Calculated properties

r²SCAN+rVV10 run on amorphous Ta88Sc12 oxide (remark: a learned potential made the glass) finished: optical relative permittivity ε_opt = 4.28, total static dielectric constant = 18.9
r²SCAN+rVV10 run on amorphous (Al2O3)0.493(MgO)0.328(ZrO2)0.179 (remark: a learned potential made the glass) finished: optical relative permittivity ε_opt = 3.04, total static dielectric constant = 11.0
r²SCAN+rVV10 run on amorphous (SiO2)0.83(P2O5)0.17 (remark: a learned potential made the glass) finished: optical relative permittivity ε_opt = 2.20, total static dielectric constant = 4.11
r²SCAN+rVV10 run on amorphous (HfO2)0.734(Al2O3)0.158(Ta2O5)0.108 (remark: a learned potential made the glass) finished: optical relative permittivity ε_opt = 4.10, total static dielectric constant = 18.4
r²SCAN+rVV10 run on amorphous B37Si37Al26 oxide (remark: a learned potential made the glass) finished: optical relative permittivity ε_opt = 2.22, total static dielectric constant = 4.23
r²SCAN+rVV10 run on amorphous Si0.79B0.21O1.29N0.41 (remark: a learned potential made the glass; the cells have voids) finished: optical relative permittivity ε_opt = 2.46, total static dielectric constant = 4.40
r²SCAN+rVV10 run on amorphous Ge28Te45Se10S17 (at.%) (remark: a learned potential made the glass) finished: optical relative permittivity ε_opt = 10.9, total static dielectric constant = 18.8
r²SCAN+rVV10 run on amorphous (SiO2)0.65(ZnO)0.35 (remark: a learned potential made the glass) finished: optical relative permittivity ε_opt = 2.53, total static dielectric constant = 5.97
r²SCAN+rVV10 run on amorphous (Ta2O5)0.71(Al2O3)0.17(Y2O3)0.12 (remark: a learned potential made the glass) finished: optical relative permittivity ε_opt = 3.91, total static dielectric constant = 15.7
r²SCAN+rVV10 run on amorphous Ge28As28Te23Se21 (at.%) (remark: a learned potential made the glass) finished: optical relative permittivity ε_opt = 13.4, total static dielectric constant = 19.4
r²SCAN+rVV10 run on amorphous (Al2O3)0.61(Nb2O5)0.39 (remark: a learned potential made the glass) finished: optical relative permittivity ε_opt = 3.68, total static dielectric constant = 13.6
r²SCAN+rVV10 run on amorphous Ge29Sb14Se57 (remark: a learned potential made the glass) finished: optical relative permittivity ε_opt = 10.1, total static dielectric constant = 19.2
r²SCAN+rVV10 run on amorphous Hf61Ba39 oxynitride with 44% N (remark: a learned potential made the glass) finished: optical relative permittivity ε_opt = 4.77, total static dielectric constant = 17.4
r²SCAN+rVV10 run on amorphous HfO2–SiO2 (72 mol% HfO2, 28 mol% SiO2) (remark: a learned potential made the glass) finished: optical relative permittivity ε_opt = 3.75, total static dielectric constant = 13.7
r²SCAN+rVV10 run on amorphous (Ta2O5)0.835(TiO2)0.165 (remark: a learned potential made the glass) finished: optical relative permittivity ε_opt = 4.41, total static dielectric constant = 21.7
r²SCAN+rVV10 run on amorphous (Y2O3)0.709(SiO2)0.291 (remark: a learned potential made the glass) finished: optical relative permittivity ε_opt = 3.65, total static dielectric constant = 17.0